Calculated properties

PET-OMat-S (machine-learned potential) gives intermetallic Y₂CoNiIn₄ (space group Amm2, orthorhombic) an average volume per atom of 21.0 A^3/atom.